First-principles data

Calculations on Zr5ZnSb9 (P4/n) with r²SCAN yield a mean net atomic charge of Zr from Bader analysis of 1.45 e, a mean net atomic charge of Zn from Bader analysis of -0.20 e and a mean net atomic charge of Sb from Bader analysis of -0.78 e.

Calculations on Ti3NaRb2F12 (P21/m, No. 11) with r2SCAN+U yield a net magnetic moment μ of 0.1 μ_B/atom.

With r2SCAN shifted to the HSE06 gap, we obtain for caesium monofluorophosphate (Cs2PO3F) (Pnma, No. 62) a direct absorption edge (α = 1 μm⁻¹) of 7.59 eV, a calculated absorption onset relative to the band gap of 1.32 eV, a direct absorption edge (α = 10 μm⁻¹) of 8.33 eV, a direct-transition absorption coefficient α(589 nm) of 0.00 per μm and an ideal solar cell efficiency for a 0.5 μm thick absorber with direct absorption only of 0.0 %.

With r2SCAN+U, we obtain for monoclinic MnLi2O3 a ⟨μ_spin(Mn)⟩ including induced moments of 3 μB.

Calculations on MnCaSrS3 (Pnma, No. 62) with r²SCAN yield a V_zz at the Sr nucleus of -2.18 ×10²¹ V/m², an EFG asymmetry parameter η at the Sr site of 0.46, a Sr quadrupolar coupling magnitude of 16.1 MHz, a highest pure quadrupole resonance frequency of strontium of 2.63 MHz, a V_zz at the Ca nucleus of 1.90 ×10²¹ V/m² and an EFG asymmetry parameter η at the Ca site of 0.59.

With r2SCAN+rVV10 shifted to the HSE06 gap, we obtain for arsenic(V) fluoride (AsF5) (I4/m, No. 87) a long-wavelength refractive index of 1.47, a high-frequency dielectric constant of 2.16, a 589 nm refractive index of 1.48, a long-wavelength birefringence of 0.013, a birefringence at 589 nm of 0.013 and an Abbe number V_d of 81.

With r²SCAN, we obtain for PdZrLi (P4/nmm, No. 129) a formation energy of -0.5 eV/atom.

With r²SCAN, we obtain for Pd3LaO4 (Pm-3n, No. 223) a small-sphere absorption in water over the 400–700 nm range of 18 μm²/μm³ and a small-sphere absorption in water over the 700–1350 nm range of 8.2 μm²/μm³.

With r²SCAN, we obtain for LaZnInS3 (Pnma) a calculated minimum direct band gap of 1.39 eV.

Calculations on W2Cr3Fe (R-3m) with r²SCAN yield a J_s of 0.49 T and a spin polarization of the density of states at the Fermi level of -38 %.

With r²SCAN, we obtain for Ti5O2 (C2/c, No. 15) an unscreened Drude plasma energy of 1.83 eV, a minimum principal-axis bare plasma energy ħω_p,min of 1.61 eV, an energy of the lowest plasmon mode of 15.31 eV, a total solar absorptance of an opaque surface of 45 %, a visible light transmittance of a 10 nm film of 20 % and a spectral width of the indefinite-permittivity range of 0.00 eV.

With r²SCAN, we obtain for SnFeV6 (Pm-3, No. 200) a maximum spin moment within an atomic sphere of 2.28 μB.